Simulation summary

Calculations on a Zn atom (neighbours O at 1.93, 1.95 and 2.10 Å; H at 1.60 Å; nearest metal Ga at 2.78 Å; 1.6 Å from the defect) at interstitial H (charge -1; as H on metal; nearest metals Zn at 1.6 Å, Ga at 2.0 Å, Zn at 2.2 Å, Zn at 2.8 Å and Ga at 2.9 Å) in amorphous InGaZnO₄ quenched at 3 K/ps with r2SCAN ΔSCF (remark: not checked against measurements; a learned potential made the glass; usually not the lowest form at this charge; without the cell's charged background, about 0.2 eV higher per unit of positive charge) yield a Zn 2p chemical shift in binding energy, referenced to the average of all Zn sites in the defect-free film of 0.21 eV.
Calculations on Hf on Zn's site in wurtzite ZnO (space group P63mc) (charge +2, atom: Zn with 4 O at 1.93 to 2.09 Å, 3.3 Å from the defect) with HSE06 ΔSCF on r2SCAN geometries (remark: such values missed their lab check, which had only other elements) yield a Zn 2p binding energy shift with respect to the pristine bulk of 1.07 eV.
Calculations on the nearest metal to an H on metal at an O vacancy holding one H (charge -1; with two electrons trapped on metals) in amorphous phase of In-Ga-Zn-O with 5:1:6 cation stoichiometry with HSE06 ΔSCF on r2SCAN geometries (remark: not checked against measurements; a learned potential made the glass; without the cell's charged background, about 0.2 eV higher per unit of positive charge; most sites may ionize in a larger cell; some sites include a lasting rearrangement of the glass; most sites are probably less stable than at charge +1) yield a Zn 2p BE shift vs. the defect-free film's Zn mean (average of 4 Zn sites) of 0.10 eV, a lower end of the range of Zn 2p binding-energy shifts ΔEb at 4 Zn sites (zero at the Zn mean of the film without defects) of -0.10 eV and a highest Zn 2p core-level shift among 4 Zn sites, relative to the mean Zn 2p binding energy of the defect-free film of 0.29 eV.
With r2SCAN ΔSCF on HSE06 geometries, we obtain for a Zn atom (bonded to 5 O at 1.92 to 2.23 Å; 0.3 Å into the amorphous InGaZnO4 from the interface) in a stack of amorphous HfO2 on amorphous InGaZnO4 (remark: atoms' shifts narrowly missed their lab check; one small model of the interface) a Zn 2p BE shift (reference: mean peak position inside the amorphous InGaZnO₄ film) of -0.39 eV.
Calculations on a Zn atom (with a share of the trapped electrons; neighbours O at 2.07, 2.17 and 2.21 Å; H at 1.74 Å; nearest metal Zn at 2.43 Å; 1.69 Å from the defect) at an O vacancy holding one H (charge -1; as H on metal; the missing O was bonded to 4 Zn; nearest metals Zn at 1.7 Å, Zn at 2.1 Å, Zn at 2.2 Å, Zn at 2.7 Å and Ga at 3.1 Å) in amorphous gallium-zinc oxide (1:5 Ga:Zn) with LAK ΔSCF on r2SCAN geometries (remark: not checked against measurements; a learned potential made the glass; it may ionize in a larger cell; metals trap two of the electrons, and in HSE06 such forms are almost never as stable as charge +1; without the cell's charged background, about 0.2 eV higher per unit of positive charge) yield a Zn 2p chemical shift in binding energy, referenced to the average of all Zn sites in the defect-free film of -0.21 eV.
With HSE06 ΔSCF on r2SCAN geometries, we obtain for a Zn atom (neighbours O at 1.93, 1.95 and 1.97 Å; H at 1.61 Å; nearest metal Zn at 2.60 Å; 1.61 Å from the defect) at interstitial H (charge -1; as H on metal; nearest metals Zn at 1.6 Å, Zn at 1.9 Å, In at 2.7 Å, Zn at 2.9 Å and Zn at 2.9 Å) in amorphous indium-zinc oxide (1:3 In:Zn) (remark: not checked against measurements; a learned potential made the glass; usually not the lowest form at this charge; includes a lasting rearrangement of the glass; without the cell's charged background, about 0.2 eV higher per unit of positive charge) a Zn 2p chemical shift in binding energy, referenced to the average of all Zn sites in the defect-free film of 0.05 eV.